Simulation summary

trigonal Al2NbTi5C4 in P3m1, #156 was studied in GGA-PBEsol, where its average volume per atom equals 12.5 Å^3/atom.